Calculated properties

| Crystal | Symmetry | Case | expt. | Theory | Remark | Result |
|---|---|---|---|---|---|---|
| Cd3SeTe2 | Cm | - | - | HSE06@PBE | - | calculated band gap 1.04 eV |
| MgCdTe2 | P3m1 | (11-20) surface, 6.9 Å film | - | DFT (PBEsol) | - | mean distance to the closest neighbouring atom 2.751 angstrom; film thickness t from the outermost nuclear positions 4.980 angstrom; closest atom–atom distance 2.721 angstrom |
| PbSrNb2O6 | Cmmm, No. 65 | P at the O position (P_O) (2-fold site), 1 out of 18 | - | MACE-MPA-0 (machine-learned potential) | - | substitutional energy 3.60 eV |
| SnSi4C5 | R3m, No. 160 | - | - | GFN1-xTB (tight binding) | - | bulk modulus 200 GPa |
| CdMgS2 | P3m1, No. 156 | - | - | DFT (PBEsol) | - | calculated band gap 1.90 eV |
| GaAlAsSb | R3m, No. 160 | Si at the As position (Si_As), 1 out of 7 | - | WC | - | calculated largest E_g near the Fermi energy 0.507 eV; calculated highest occupied to lowest unoccupied eigenvalue gap 0.000 eV |
| SrGeMoO6 | P312, No. 149 | (11-20)-oriented surface, t_film = 5.2 Å | - | DFT (PBE) | - | mean distance to the closest neighbouring atom 1.843 angstrom; film thickness t from the outermost nuclear positions 6.263 angstrom; closest atom–atom distance 1.684 angstrom |
| NaHFCl | R3m, No. 160 | (11-20)-oriented surface, t_film = 4.1 Å | - | PW91 | doubtful: it includes the strain energy of another functional's geometry | surface energy γ 0.11 J m-2 |
| Hf2N2O | I4/mmm, No. 139 | (101)-oriented surface, t_film = 3.7 Å | - | PW91 | - | E_vac − E_CBM 2.30 eV |
| TiAl2 | Cmmm | (100) surface, 11.8 Å film | - | DFT (r2SCAN) | - | work function φ 4.25 eV |
| NiHI | P63/mmc | - | - | DFT (PBE) | - | unit-cell edge length a 4.404 angstrom; unit-cell parameter c 6.454 angstrom; mass density 5.717 g/cm³; mean distance to the closest neighbouring atom 1.923 angstrom; closest atom–atom distance 1.614 angstrom |
| argutite (germanium dioxide) | - | In at the Ge position (In_Ge), 1 out of 8 | - | DFT (PBEsol) | - | substitutional energy 2.81 eV |
| HfPtSi | Pnma, No. 62 | (001)-oriented surface, t_film = 15.0 Å | - | DFT (PBEsol) | - | surface energy γ 2.63 J m-2 |
| Ba2TiSnO6 | Fm-3m, No. 225 | - | - | PBE+U | - | volume 13.9 Å^3/atom |
| CZTSe | I-42m, No. 121 | - | a = 5.684, c = 11.353 Å (stannite, XRD) | DFT (PBE) | - | unit-cell edge length a 5.775 angstrom; unit-cell parameter c 11.52 angstrom |
| La2TiMoN4 | P-6m2, No. 187 | - | - | DFT (PBEsol) | - | electronic DOS in a window of about ±0.4 eV centered on the Fermi energy 0.256 states/eV per atom |